## CaSc$_5$Se$_6$ (C2/m, no. 12)
r2SCAN results
shortest Sc–Se bond length: 2.71 Å
shortest Ca–Se bond length: 2.82 Å

## Mg2CrRh9 (P4/mmm)
r2SCAN results
average Bader volume of Mg: 4.9 Å3
average Bader volume of Cr: 9.5 Å3
average Bader volume of Rh: 16.5 Å3

## LuPaO4 (P4/mmm)
r2SCAN results
electron density-of-states effective mass: 1.6 m_e
conduction-band effective DOS at 300 K: 4.9e+19 cm⁻³
E$_{CB2}$ − E$_{CB1}$: 0.40 eV
effective mass (holes): 1.0 m_e
density-of-states mass m$_d$* for holes: 1.2 m_e
valence-band effective DOS at 300 K: 3.2e+19 cm⁻³

## La$_2$NiPdZn$_4$ (Amm2, no. 38)
r2SCAN results
average imaginary part of the interband relative permittivity (800–2500 nm): 32

## Li$_2$CaCeF$_8$ (I$\bar{4}$, no. 82)
r2SCAN results
band-gap shift per unit pressure: 32.3 meV/GPa
theoretical dE_g/d ln V: -2.36 eV
theoretical a$_V$ (lowest direct gap): -2.36 eV
bulk modulus: 73.1 GPa

## Sr2NiIrAl4 (Amm2)
r2SCAN results
principal component of the electric field gradient at the nickel site: 2.52 ×10²¹ V/m²
nickel electric field gradient (EFG) asymmetry parameter: 0.84
Ni NQCC (absolute value): 9.86 MHz
maximum nickel nuclear quadrupole resonance (NQR) frequency: 5.48 MHz

## LaRu$_4$Ge$_6$ (I$\bar{4}$2m, no. 121), ruthenium-99 Mössbauer spectra
r2SCAN results
chemical isomer shift of Ru relative to ruthenium metal: -0.36 mm/s
electric quadrupole interaction parameter eQV_zz for ruthenium: 0.40 mm/s
principal component of the electric field gradient at the ruthenium site: 5.16 ×10²¹ V/m²
ruthenium electric field gradient (EFG) asymmetry parameter: 0.87

## MgHf$_2$Ni$_2$ (P4/mbm, no. 127)
r2SCAN results
cell volume per atom: 17 Å^3/atom

## Hf$_4$MoZn$_3$ (P4/mmm, no. 123)
r2SCAN results
N_5d(E$_F$) of Hf in states/(eV·Hf atom): 0.61
N_4d(E$_F$) of Mo in states/(eV·Mo atom): 0.69
N_3d(E$_F$) of Zn in states/(eV·Zn atom): 0.012

## FrEuW$_2$O$_8$ (C2/c, no. 15)
r2SCAN+U shifted to the HSE06 gap results
RI at 589 nm (23° from the c axis): 2.09
refractive index at 589 nm in a direction 17° from the a axis: 2.18
refractive index n along [010] at λ = 589 nm: 2.19

## NaUO$_2$F$_2$ (P2$_1$/c, no. 14)
r2SCAN+U results
theoretical band-gap energy: 2.5 eV

## RbEu$_2$F$_7$ (Cmmm, no. 65)
r2SCAN results
average Bader volume of Rb: 28.4 Å3
average Bader volume of Eu: 14.7 Å3
average Bader volume of F: 17.0 Å3

## Sr$_2$ZnSnS$_5$ (Cmc2$_1$, no. 36)
r2SCAN results
band-gap shift per unit pressure: -20.4 meV/GPa
theoretical dE_g/d ln V: 0.92 eV
theoretical a$_V$ (lowest direct gap): 0.92 eV
bulk modulus: 44.9 GPa

## CsRb$_2$Mg$_2$Cl$_7$ (I4/mmm, no. 139)
r2SCAN+rVV10 shifted to the HSE06 gap results
n(0): 1.67
ε$_∞$: 2.78
index of refraction n for 589 nm light: 1.69
birefringence Δn at long wavelengths: 0.001
birefringence value (Δn) at λ = 589 nm: 0.002
Abbe number (ν$_d$): 51

## YAuZn$_2$Al (Imm2, no. 44)
r2SCAN results
n(Al 3p) per atom summed over filled states: 3.0
occupied Al 3p band center relative to the Fermi level: -3.11 eV

## U$_6$O$_{11}$ (Cm, no. 8)
r2SCAN+U results
CBM effective mass: 7.20 m_e

## Nowotny–Juza lithium zinc nitride
r2SCAN results
average Bader volume of Li: 2.7 Å3
average Bader volume of Zn: 11.6 Å3
average Bader volume of N: 14.5 Å3

## ordered NaTa$_{0.25}$Nb$_{0.75}$N$_2$ (R$\bar{3}$m, no. 166)
r2SCAN results
theoretical band gap with SOC: 1.31 eV

## Ni7Sn3 (C2/m)
r2SCAN results
R at λ = 450 nm: 42 %
R at λ = 550 nm: 55 %
R at λ = 633 nm: 60 %
R at λ = 650 nm: 61 %

## Hf$_2$Co$_3$Ga$_4$ (Fmmm, no. 69)
r2SCAN results
N_5d(E$_F$) of Hf in states/(eV·Hf atom): 0.53
N_3d(E$_F$) of Co in states/(eV·Co atom): 0.82
N_4s(E$_F$) of Ga in states/(eV·Ga atom): 0.037
N_4p(E$_F$) of Ga in states/(eV·Ga atom): 0.24

## C10H8F3NO (P-1)
r2SCAN+rVV10 results
electron density-of-states effective mass: 3.2 m_e
conduction-band effective DOS at 300 K: 1.4e+20 cm⁻³
E$_{CB2}$ − E$_{CB1}$: 0.38 eV
effective mass (holes): 11 m_e
density-of-states mass m$_d$* for holes: 7.9 m_e
valence-band effective DOS at 300 K: 5.6e+20 cm⁻³

## ordered LaMg$_{0.75}$Zn$_{0.25}$ (P4/mmm, no. 123)
r2SCAN results
cell volume per atom: 30 Å^3/atom

## BaCeAg$_2$Br$_8$ (P$\bar{1}$, no. 2)
r2SCAN+rVV10 results
average Bader volume of Ag: 22.5 Å3
average Bader volume of Ba: 28.9 Å3
average Bader volume of Ce: 18.7 Å3
average Bader volume of Br: 37.1 Å3

## YCl$_2$F (Immm, no. 71)
r2SCAN+rVV10 results
average Bader volume of Y: 13.5 Å3
average Bader volume of Cl: 33.2 Å3
average Bader volume of F: 17.6 Å3